Relaxed structures from a DFT study of an ordered monolayer of the phosphonic acid C11H23O3P (R-PO(OH)2 → RPO3H* + ½ H2, R = undec-10-enyl) on bare Ag(111)

They can include metastable forms, forms that only their symmetry keeps from distorting, and reference structures, such as a clean host or a free molecule. Many lattices were held, and may come from another functional. Learned potentials proposed many of the starting structures, and made any amorphous part.

A slab (12 Ag, 11 C, 22 H, 3 O and 1 P atoms), relaxed in rev-vdW-DF2 with the first 6 atoms held:
49
Lattice="-4.3238 2.4964 0 0 -4.9927 0 0 0 42" pbc="T T F"
Ag 0 -3.328 1
Ag -1.441 -0.832 1
Ag -2.882 1.664 1
Ag -2.883 -1.664 3.354
Ag 0 -1.664 3.354
Ag -1.441 0.832 3.354
Ag -4.317 -2.489 5.734
Ag -1.437 -2.505 5.724
Ag -2.892 0.024 5.75
Ag -1.393 -0.797 8.004
Ag -0.008 -3.317 8.087
Ag -2.874 1.658 8.136
O -1.928 -1.82 9.942
O -0.081 -3.842 10.428
H -1.666 0.684 10.783
P -2.956 -1.146 10.859
O -2.643 0.433 10.887
H -0.558 -1.709 12.42
H -2.867 -2.825 12.512
C -2.719 -1.733 12.55
C -1.343 -1.384 13.126
H -3.529 -1.309 13.169
H -1.246 -0.284 13.21
H -1.174 -3.125 14.4
C -1.117 -2.022 14.498
H -3.277 0.594 14.468
C -4.113 0.859 15.145
H -1.947 -1.742 15.176
H -4.066 1.96 15.259
H -3.943 -0.903 16.39
C -3.896 0.198 16.506
H -1.734 0.316 16.501
H -0.41 -2.033 17.179
C -2.575 0.58 17.171
H -2.531 -3.312 17.288
H -2.399 -1.183 18.416
C -2.373 -0.082 18.534
H -0.208 0.047 18.585
H -3.225 0.167 19.194
C -1.07 0.322 19.222
H -1.034 -3.568 19.321
H -0.926 -1.414 20.501
C -0.915 -0.311 20.613
H -3.038 -2.67 20.815
H -1.789 -0.048 21.234
C -3.98 -2.394 21.31
C -3.935 -1.709 22.457
H -2.988 -1.423 22.921
H -0.528 -3.908 22.976

A slab (12 Ag, 11 C, 22 H, 3 O and 1 P atoms), relaxed in rev-vdW-DF2 with the first 6 atoms held:
49
Lattice="-4.3238 2.4964 0 0 -4.9927 0 0 0 42" pbc="T T F"
Ag 0 -3.328 1
Ag -1.441 -0.832 1
Ag -2.882 1.664 1
Ag -2.883 -1.664 3.354
Ag 0 -1.664 3.354
Ag -1.441 0.832 3.354
Ag -1.446 -2.502 5.735
Ag -2.891 -0.006 5.742
Ag -0.002 -0.002 5.733
Ag -1.467 -0.836 8.05
Ag -0.013 -3.315 8.075
Ag -2.892 1.65 8.074
O -0.156 -3.511 10.293
O -1.175 -0.913 10.286
O -2.99 -3.049 10.616
H -2.271 -2.345 10.622
P -0.157 0.072 10.855
C -0.419 0.144 12.643
H -1.278 -1.836 12.713
H -1.342 0.743 12.755
H -3.921 -1.768 13.096
C -0.593 -1.218 13.32
H -3.952 0.736 13.333
H -2.13 -3.018 14.738
C -1.151 -1.093 14.739
H -2.085 -0.496 14.702
C -1.452 -2.438 15.395
H -0.451 -0.514 15.372
H -0.521 -3.035 15.469
H -3.012 -1.696 16.692
C -2.089 -2.304 16.777
H -3.089 0.769 16.761
H -1.414 -1.73 17.441
C -2.429 1.352 17.432
H -1.505 0.75 17.541
H -4.034 2.089 18.681
H -4.071 -0.43 18.843
C -3.097 1.508 18.796
H -2.45 -2.875 19.456
C -3.406 0.18 19.484
H -2.472 -0.404 19.594
H -0.671 -1.571 20.746
C -4.044 0.367 20.868
H -0.709 -4.099 21.08
H -3.386 0.998 21.491
C -4.32 -0.926 21.572
C -3.748 -1.304 22.718
H -3.978 -2.263 23.188
H -3.03 -0.658 23.234

A slab (12 Ag, 11 C, 22 H, 3 O and 1 P atoms), relaxed in rev-vdW-DF2 with the first 6 atoms held:
49
Lattice="-4.3238 2.4964 0 0 -4.9927 0 0 0 42" pbc="T T F"
Ag 0 -3.328 1
Ag -1.441 -0.832 1
Ag -2.882 1.664 1
Ag -2.883 -1.664 3.354
Ag 0 -1.664 3.354
Ag -1.441 0.832 3.354
Ag -4.318 -2.494 5.735
Ag -1.434 -2.517 5.744
Ag -2.894 0.006 5.724
Ag -1.396 -0.827 7.999
Ag -2.883 -3.303 8.089
Ag -0.007 -3.316 8.134
O -2.513 -0.907 9.95
O -3.351 1.477 10.423
H -0.221 -4.859 10.778
O -0.927 -4.139 10.881
P -2.449 0.328 10.858
H -1.734 -2.025 12.422
H -3.856 -0.58 12.518
C -2.835 -0.164 12.552
C -1.844 -1.18 13.128
H -0.843 -0.714 13.209
H -2.87 0.752 13.169
H -3.265 -2.195 14.406
H -1.095 -3.506 14.471
C -2.281 -1.693 14.501
C -1.282 -2.65 15.148
H -2.451 -0.833 15.178
H -0.305 -2.139 15.258
H -2.718 1.314 16.398
C -1.742 -3.167 16.51
H -0.556 0.014 16.511
C -0.747 -4.115 17.177
H -1.932 -2.307 17.182
H -4.096 -1.104 17.288
H -2.18 -0.153 18.431
C -1.215 0.379 18.543
H -0.016 -1.428 18.61
H -1.427 -3.746 19.198
C -0.209 -0.537 19.238
H -3.562 -2.511 19.33
H -1.636 -1.523 20.528
C -0.676 -0.976 20.634
H -3.774 -0.31 20.857
H -0.89 -0.082 21.245
C -4.009 0.649 21.341
C -3.394 0.967 22.484
H -2.67 0.299 22.955
H -3.598 1.914 22.993

A slab (28 Ag, 22 C, 44 H, 6 O and 2 P atoms), relaxed in rev-vdW-DF2 with the first 14 atoms held:
102
Lattice="-10.089 -2.4964 0 0 -4.9927 0 0 0 42" pbc="T T F"
Ag -7.206 -5.825 1
Ag -4.324 -5.825 1
Ag -8.648 -3.328 1
Ag -5.765 -3.328 1
Ag -2.882 -3.328 1
Ag 0 -3.328 1
Ag -1.441 -0.832 1
Ag -8.648 -6.657 3.354
Ag -7.206 -4.161 3.354
Ag -4.324 -4.161 3.354
Ag -1.441 -4.161 3.354
Ag -5.765 -1.664 3.354
Ag -2.883 -1.664 3.354
Ag 0 -1.664 3.354
Ag -8.675 -5.01 5.706
Ag -5.77 -4.996 5.718
Ag -2.903 -5.006 5.74
Ag -7.221 -2.514 5.713
Ag -0.038 -0.01 5.709
Ag -4.335 -2.501 5.757
Ag -1.459 -2.513 5.751
Ag -7.217 -5.811 7.986
Ag -8.7 -3.387 7.999
Ag -4.36 -5.84 8.09
Ag -0.031 -3.378 8.102
Ag -5.791 -3.316 8.097
Ag -2.899 -3.35 8.095
Ag -1.463 -0.878 8.099
O -9.186 -2.467 10.051
O -7.377 -5.622 10.257
O -4.39 -5.421 10.305
O -2.546 -3.589 10.4
H -7.052 -4.025 10.649
O -6.768 -3.052 10.691
H -2.232 -1.986 10.731
O -1.927 -1.019 10.723
P -7.943 -6.945 10.781
P -3.101 -4.918 10.934
H -9.32 -4.808 12.057
H -0.325 -3.644 12.411
C -8.317 -6.687 12.523
H -4.443 -2.902 12.499
C -9.459 -5.681 12.724
C -3.329 -4.756 12.725
H -5.448 -4.312 12.793
H -7.387 -6.314 12.986
H -8.551 -2.664 12.995
H -3.475 -5.768 13.147
H -2.379 -4.371 13.136
C -4.498 -3.833 13.094
H -0.512 -0.881 13.779
C -9.523 -5.214 14.176
H -1.541 -2.223 14.281
H -5.62 -1.648 14.325
H -8.556 -4.741 14.441
C -0.564 -1.738 14.478
C -4.527 -3.491 14.586
H -6.64 -3.037 14.724
H -9.612 -6.093 14.845
H -3.566 -3.02 14.872
C -5.672 -2.553 14.964
H -4.594 -4.421 15.183
H -1.63 -4.405 15.603
C -0.514 -1.24 15.922
H -6.775 -5.286 16.122
H -9.626 -3.243 16.098
H -2.617 -0.775 16.139
C -1.638 -5.27 16.294
C -5.665 -2.127 16.432
H -7.777 -6.666 16.583
H -0.535 -2.109 16.609
H -4.699 -1.638 16.665
C -6.808 -6.17 16.79
H -5.711 -3.023 17.082
H -2.68 -2.954 17.443
C -1.54 -4.771 17.735
H -0.568 -4.257 17.875
H -7.917 -3.888 17.939
H -3.647 -4.328 17.982
C -2.672 -3.824 18.127
C -6.779 -5.705 18.246
H -8.899 -5.28 18.402
H -5.82 -5.188 18.45
H -1.519 -0.642 18.426
C -7.936 -4.773 18.604
H -6.791 -6.587 18.914
H -3.731 -1.47 19.294
C -2.567 -3.329 19.577
H -1.58 -2.839 19.709
H -9.055 -2.44 19.803
C -3.65 -2.358 19.938
C -7.905 -4.31 20.068
H -2.59 -4.189 20.27
H -6.932 -3.814 20.253
C -9.024 -3.367 20.393
H -7.949 -5.188 20.739
C -4.509 -2.499 20.951
H -5.279 -1.751 21.159
C -9.976 -3.586 21.303
H -0.69 -0.37 21.481
H -4.468 -3.367 21.617
H -9.985 -4.498 21.909

A slab (28 Ag, 22 C, 44 H, 6 O and 2 P atoms), relaxed in rev-vdW-DF2 with the first 14 atoms held:
102
Lattice="-10.089 -2.4964 0 0 -4.9927 0 0 0 42" pbc="T T F"
Ag -7.206 -5.825 1
Ag -4.324 -5.825 1
Ag -8.648 -3.328 1
Ag -5.765 -3.328 1
Ag -2.882 -3.328 1
Ag 0 -3.328 1
Ag -1.441 -0.832 1
Ag -8.648 -6.657 3.354
Ag -7.206 -4.161 3.354
Ag -4.324 -4.161 3.354
Ag -1.441 -4.161 3.354
Ag -5.765 -1.664 3.354
Ag -2.883 -1.664 3.354
Ag 0 -1.664 3.354
Ag -8.66 -5.01 5.706
Ag -7.207 -2.502 5.714
Ag -4.343 -2.508 5.743
Ag -1.479 -2.508 5.708
Ag -0.027 -0.019 5.706
Ag -5.771 -4.995 5.757
Ag -2.9 -5.011 5.751
Ag -0.048 -3.387 7.994
Ag -8.65 -3.312 7.977
Ag -4.33 -5.851 8.102
Ag -7.222 -5.813 8.081
Ag -2.9 -3.38 8.096
Ag -5.793 -3.346 8.097
Ag -1.465 -0.886 8.106
O -0.52 -2.45 10.046
O -8.798 -3.115 10.25
O -5.821 -2.918 10.314
O -3.971 -1.093 10.412
H -8.464 -6.517 10.624
O -8.181 -5.542 10.647
H -3.658 -4.486 10.73
O -3.356 -3.518 10.712
P -9.355 -4.444 10.767
P -4.526 -2.425 10.939
H -0.611 -4.817 12.107
H -1.702 -1.163 12.441
H -5.863 -5.416 12.546
C -9.695 -4.21 12.518
C -4.744 -2.28 12.735
H -6.864 -1.842 12.822
C -0.744 -0.711 12.755
H -9.919 -5.186 12.984
H -8.753 -3.843 12.963
C -5.913 -6.358 13.126
H -4.883 -3.297 13.145
H -3.792 -1.897 13.144
H -1.872 -3.425 13.861
C -0.796 -0.277 14.218
H -2.902 -4.775 14.336
H -7.026 -4.19 14.407
H -9.915 -7.301 14.488
C -1.925 -4.295 14.543
C -5.932 -6.04 14.624
H -8.043 -5.584 14.795
H -4.967 -5.577 14.91
H -0.883 -1.17 14.868
C -7.071 -5.105 15.03
H -5.997 -1.988 15.207
H -2.98 -1.985 15.698
C -1.876 -3.823 15.995
H -3.976 -3.35 16.21
H -0.897 -3.337 16.183
H -8.157 -2.862 16.223
C -2.997 -2.86 16.377
C -7.049 -4.701 16.504
H -1.903 -4.702 16.669
H -9.159 -4.243 16.678
H -6.08 -4.217 16.736
C -8.187 -3.751 16.883
H -7.094 -5.605 17.142
H -4.036 -5.55 17.551
C -2.903 -2.382 17.825
H -1.93 -1.875 17.979
H -9.278 -6.465 18.05
H -5.009 -1.934 18.075
C -4.032 -1.435 18.227
C -8.148 -3.296 18.342
H -2.891 -3.256 18.504
H -7.186 -2.783 18.544
H -0.177 -0.366 18.508
C -9.299 -2.361 18.71
H -8.16 -4.181 19.006
H -5.105 -4.097 19.426
C -3.924 -5.949 19.682
H -2.94 -5.455 19.814
H -0.323 -2.529 19.934
C -5.012 -4.989 20.061
C -9.265 -6.9 20.177
H -8.291 -6.405 20.363
H -3.938 -1.825 20.365
C -0.294 -3.464 20.512
H -9.307 -2.789 20.843
C -5.862 -5.148 21.079
H -6.635 -4.408 21.303
C -1.25 -3.695 21.416
H -2.051 -2.976 21.603
H -5.808 -6.022 21.736
H -1.261 -4.615 22.009

A slab (28 Ag, 22 C, 44 H, 6 O and 2 P atoms), relaxed in rev-vdW-DF2 with the first 14 atoms held:
102
Lattice="-10.089 -2.4964 0 0 -4.9927 0 0 0 42" pbc="T T F"
Ag -7.206 -5.825 1
Ag -4.324 -5.825 1
Ag -8.648 -3.328 1
Ag -5.765 -3.328 1
Ag -2.882 -3.328 1
Ag 0 -3.328 1
Ag -1.441 -0.832 1
Ag -8.648 -6.657 3.354
Ag -7.206 -4.161 3.354
Ag -4.324 -4.161 3.354
Ag -1.441 -4.161 3.354
Ag -5.765 -1.664 3.354
Ag -2.883 -1.664 3.354
Ag 0 -1.664 3.354
Ag -8.665 -5.01 5.707
Ag -2.905 -5.012 5.75
Ag -7.214 -2.503 5.713
Ag -4.348 -2.509 5.74
Ag -1.483 -2.509 5.707
Ag -0.032 -0.02 5.707
Ag -5.777 -4.998 5.754
Ag -0.053 -3.386 7.993
Ag -8.656 -3.313 7.982
Ag -4.338 -5.851 8.1
Ag -7.231 -5.814 8.083
Ag -2.908 -3.38 8.094
Ag -5.801 -3.347 8.088
Ag -1.474 -0.884 8.103
O -0.559 -2.432 10.031
O -8.833 -3.102 10.255
O -5.847 -2.921 10.3
O -3.999 -1.094 10.41
H -8.516 -6.504 10.636
O -8.233 -5.53 10.669
H -3.689 -4.486 10.734
O -3.386 -3.518 10.721
P -9.402 -4.427 10.77
P -4.558 -2.425 10.935
H -0.683 -4.796 12.082
H -1.778 -1.142 12.406
H -5.913 -5.413 12.519
C -9.771 -4.187 12.514
C -4.794 -2.274 12.728
C -0.824 -0.689 12.731
H -6.915 -1.839 12.79
H -10.003 -5.162 12.978
H -8.838 -3.82 12.976
C -5.969 -6.352 13.102
H -4.936 -3.289 13.141
H -3.846 -1.888 13.145
H -1.961 -3.396 13.822
C -0.893 -0.251 14.192
H -2.999 -4.745 14.287
H -7.097 -4.182 14.358
H -10.014 -7.275 14.472
C -2.023 -4.267 14.503
C -6.004 -6.029 14.598
H -8.118 -5.576 14.739
H -0.989 -1.143 14.843
H -5.044 -5.563 14.894
C -7.15 -5.095 14.985
H -6.075 -1.975 15.184
H -3.087 -1.955 15.644
C -1.989 -3.794 15.955
H -4.09 -3.318 16.147
H -1.011 -3.31 16.153
H -8.25 -2.844 16.161
C -3.112 -2.829 16.323
C -7.148 -4.684 16.458
H -2.025 -4.673 16.628
H -9.26 -4.226 16.598
H -6.182 -4.198 16.7
C -8.291 -3.735 16.819
H -7.199 -5.585 17.099
H -4.159 -5.517 17.485
C -3.031 -2.349 17.771
H -2.059 -1.842 17.933
H -9.404 -6.453 17.988
H -5.139 -1.899 18
C -4.163 -1.401 18.161
C -8.273 -3.285 18.28
H -0.305 -0.361 18.421
H -3.025 -3.222 18.452
H -7.315 -2.771 18.496
C -9.431 -2.355 18.639
H -8.291 -4.174 18.939
H -5.229 -4.049 19.348
C -4.069 -5.913 19.616
H -3.083 -5.425 19.758
H -0.485 -2.545 19.861
C -5.154 -4.946 19.98
C -9.414 -6.907 20.111
H -8.444 -6.41 20.311
H -4.097 -1.788 20.3
C -0.45 -3.477 20.442
H -9.459 -2.802 20.768
C -6.023 -5.101 20.982
H -6.794 -4.356 21.195
C -1.404 -3.711 21.348
H -2.209 -2.996 21.532
H -5.987 -5.979 21.636
H -1.41 -4.628 21.944

A slab (28 Ag, 22 C, 44 H, 6 O and 2 P atoms), relaxed in rev-vdW-DF2 with the first 14 atoms held:
102
Lattice="-10.089 -2.4964 0 0 -4.9927 0 0 0 42" pbc="T T F"
Ag -7.206 -5.825 1
Ag -4.324 -5.825 1
Ag -8.648 -3.328 1
Ag -5.765 -3.328 1
Ag -2.882 -3.328 1
Ag 0 -3.328 1
Ag -1.441 -0.832 1
Ag -8.648 -6.657 3.354
Ag -7.206 -4.161 3.354
Ag -4.324 -4.161 3.354
Ag -1.441 -4.161 3.354
Ag -5.765 -1.664 3.354
Ag -2.883 -1.664 3.354
Ag 0 -1.664 3.354
Ag -8.667 -5.007 5.749
Ag -2.925 -5.001 5.699
Ag -0.031 -4.997 5.721
Ag -7.236 -2.513 5.726
Ag -4.358 -2.507 5.734
Ag -1.469 -2.507 5.703
Ag -5.792 -5.019 5.755
Ag -2.949 -3.363 8.031
Ag -1.468 -0.795 7.993
Ag -4.378 -5.858 8.128
Ag -7.226 -5.838 8.104
Ag -5.794 -3.355 8.094
Ag -8.695 -3.328 8.051
Ag -0.012 -3.303 8.078
O -1.43 -3.105 9.91
O -2.869 -0.977 9.976
O -8.94 -2.986 10.332
O -7.126 -6.127 10.458
H -6.795 -4.517 10.787
O -6.491 -3.55 10.81
P -2.07 -2.012 10.795
P -7.663 -2.459 11.003
H -0.166 -0.938 11.13
H -3.611 -3.651 11.42
O -0.961 -1.284 11.666
H -4.758 -1.401 11.872
C -3.14 -2.83 11.992
H -9.017 -5.412 12.515
H -2.477 -3.301 12.738
C -4.217 -1.966 12.654
H -10.071 -6.784 12.848
C -7.959 -2.304 12.777
C -9.102 -6.332 13.122
H -4.955 -2.655 13.099
H -8.153 -3.314 13.184
H -7.012 -1.952 13.218
H -3.023 -5.268 13.318
H -5.489 -4.742 13.613
C -3.733 -1.006 13.741
C -4.917 -5.283 14.395
H -0.223 -1.696 14.357
H -3.168 -1.565 14.511
C -9.09 -5.967 14.608
H -5.611 -6.047 14.799
H -8.135 -5.458 14.846
H -1.118 -3.122 14.892
C -0.164 -2.574 15.03
H -3.889 -3.523 15.141
H -9.1 -6.894 15.216
H -6.381 -3.155 15.382
C -4.558 -4.317 15.523
C -5.799 -3.687 16.161
H -3.979 -4.854 16.298
H -1.262 -0.332 16.252
H -6.463 -4.495 16.528
C -0.047 -2.108 16.481
H -9.177 -4.064 16.611
H -2.154 -1.753 16.812
C -1.196 -1.207 16.929
H -4.832 -1.918 16.959
H -7.32 -6.559 17.136
H -10.081 -5.488 17.149
C -5.499 -2.728 17.314
C -6.764 -2.118 17.92
H -4.938 -3.264 18.103
H -2.281 -3.935 18.151
H -7.437 -2.926 18.26
C -1.069 -0.723 18.374
H -0.119 -0.168 18.502
H -3.19 -5.372 18.635
H -5.774 -5.386 18.772
C -2.239 -4.83 18.802
H -8.304 -4.938 18.918
C -6.48 -6.173 19.103
H -1.004 -1.599 19.05
C -7.721 -5.526 19.64
H -5.971 -1.74 19.908
H -3.384 -2.539 20.144
C -2.176 -4.391 20.273
H -1.222 -3.853 20.44
C -3.335 -3.516 20.647
C -8.162 -5.621 20.897
H -2.156 -5.283 20.925
H -9.075 -5.118 21.224
C -4.308 -3.86 21.494
H -7.62 -6.203 21.649
H -5.152 -3.199 21.707
H -4.298 -4.827 22.007

A slab (16 Ag, 11 C, 22 H, 3 O and 1 P atoms), relaxed in rev-vdW-DF2 with the first 8 atoms held:
53
Lattice="-5.7651 0 0 0 -4.9927 0 0 0 42" pbc="T T F"
Ag -2.882 -3.328 1
Ag 0 -3.328 1
Ag -4.324 -0.832 1
Ag -1.441 -0.832 1
Ag -4.324 -4.161 3.354
Ag -1.441 -4.161 3.354
Ag -2.883 -1.664 3.354
Ag 0 -1.664 3.354
Ag -5.762 -4.982 5.729
Ag -2.873 -4.988 5.742
Ag -4.325 -2.474 5.726
Ag -1.442 -2.479 5.704
Ag -0.008 -3.347 8.013
Ag -2.895 -3.314 8.05
Ag -4.289 -0.799 8.079
Ag -1.449 -0.821 8.089
O -0.759 -2.327 9.982
O -4.659 -0.57 10.385
H -4.533 -3.942 10.856
P -5.378 -1.834 10.881
O -4.274 -2.981 11.038
H -1.193 -4.611 11.884
H -2.323 -0.955 12.11
C -0.259 -1.486 12.529
C -1.422 -0.481 12.54
H -0.561 -2.442 12.991
H -5.172 -1.102 13.118
H -2.736 -3.165 13.388
H -3.8 -4.505 13.787
C -1.69 -4.979 13.963
C -2.861 -4.006 14.097
H -0.771 -4.491 14.348
H -1.859 -0.856 14.628
H -4.052 -1.652 15.002
H -5.117 -3.002 15.403
C -3.007 -3.472 15.523
C -4.174 -2.502 15.701
H -2.066 -2.965 15.816
H -3.119 -4.319 16.227
H -5.378 -0.157 16.574
H -0.67 -1.511 16.976
C -4.317 -1.961 17.124
C -5.499 -1.002 17.277
H -3.385 -1.44 17.419
H -4.428 -2.805 17.831
H -0.935 -3.597 18.101
C -5.655 -0.455 18.703
C -0.981 -4.427 18.819
H -4.691 -4.986 18.996
H -0.07 -1.284 19.411
C -1.979 -4.453 19.706
H -2.732 -3.661 19.741
H -2.072 -0.267 20.44

A slab (16 Ag, 11 C, 22 H, 3 O and 1 P atoms), relaxed in rev-vdW-DF2 with the first 8 atoms held:
53
Lattice="-5.7651 0 0 0 -4.9927 0 0 0 42" pbc="T T F"
Ag -2.882 -3.328 1
Ag 0 -3.328 1
Ag -4.324 -0.832 1
Ag -1.441 -0.832 1
Ag -4.324 -4.161 3.354
Ag -1.441 -4.161 3.354
Ag -2.883 -1.664 3.354
Ag 0 -1.664 3.354
Ag -5.754 -4.992 5.711
Ag -2.874 -4.97 5.737
Ag -4.327 -2.486 5.718
Ag -1.45 -2.471 5.73
Ag -0.006 -3.281 7.985
Ag -2.886 -3.318 8.091
Ag -4.27 -0.844 8.058
Ag -1.418 -0.82 8.093
O -0.517 -4.343 9.967
O -4.33 -0.93 10.542
O -3.934 -3.468 10.613
H -4.202 -2.484 10.687
P -5.044 -4.608 10.838
H -0.653 -2.491 12.092
H -1.838 -3.77 12.259
C -5.568 -4.441 12.566
C -0.907 -3.378 12.704
H -0.153 -0.43 12.926
H -4.674 -4.18 13.159
H -2.215 -1.14 13.57
H -3.258 -2.492 13.999
C -1.141 -2.936 14.147
C -2.323 -1.974 14.292
H -0.223 -2.45 14.533
H -1.305 -3.821 14.793
H -3.528 -4.607 15.151
H -4.579 -0.963 15.589
C -2.464 -1.413 15.707
C -3.638 -0.449 15.87
H -1.526 -0.893 15.983
H -2.565 -2.246 16.429
H -4.845 -3.082 16.717
H -0.13 -4.436 17.136
C -3.774 -4.874 17.283
C -4.96 -3.921 17.43
H -2.842 -4.343 17.561
H -3.873 -0.713 18.006
H -0.385 -1.51 18.23
C -5.115 -3.361 18.85
C -0.436 -2.333 18.956
H -4.149 -2.902 19.141
H -5.3 -4.182 19.566
C -1.435 -2.342 19.842
H -2.183 -1.545 19.867
H -1.534 -3.14 20.585

A slab (16 Ag, 11 C, 22 H, 3 O and 1 P atoms), relaxed in rev-vdW-DF2 with the first 8 atoms held:
53
Lattice="-5.7651 0 0 0 -4.9927 0 0 0 42" pbc="T T F"
Ag -2.882 -3.328 1
Ag 0 -3.328 1
Ag -4.324 -0.832 1
Ag -1.441 -0.832 1
Ag -4.324 -4.161 3.354
Ag -1.441 -4.161 3.354
Ag -2.883 -1.664 3.354
Ag 0 -1.664 3.354
Ag -2.875 -4.984 5.731
Ag -0.004 -4.99 5.718
Ag -4.322 -2.476 5.717
Ag -1.433 -2.482 5.725
Ag -0.026 -3.287 8.002
Ag -2.879 -3.318 8.05
Ag -4.318 -0.845 8.062
Ag -1.478 -0.838 8.109
O -4.934 -4.34 9.88
O -1.009 -1.082 10.451
P -0.213 -4.843 10.902
H -1.025 -2.717 10.949
O -1.242 -3.666 11.221
H -3.712 -3.582 12.122
H -4.407 -1.076 12.146
C -5.079 -0.24 12.417
C -4.263 -4.052 12.956
H -0.029 -0.625 13.166
H -4.948 -3.289 13.37
H -2.588 -0.257 13.588
H -1.894 -2.843 13.701
C -3.256 -4.482 14.023
C -2.414 -3.321 14.552
H -3.786 -4.973 14.863
H -3.079 -2.55 14.986
H -0.732 -4.534 15.184
H -5.744 -2.142 15.278
C -1.391 -3.749 15.604
C -0.532 -2.597 16.125
H -1.919 -4.225 16.454
H -1.189 -1.798 16.519
H -4.653 -3.824 16.804
H -3.917 -1.391 16.865
C -5.302 -3.021 17.204
C -4.429 -1.877 17.719
H -0.086 -3.468 18.056
H -5.066 -1.099 18.179
H -2.757 -3.123 18.256
H -1.958 -0.676 18.409
C -3.376 -2.34 18.735
C -2.491 -1.224 19.199
H -3.864 -2.821 19.601
C -2.323 -0.841 20.467
H -1.672 -0.005 20.732
H -2.836 -1.351 21.287
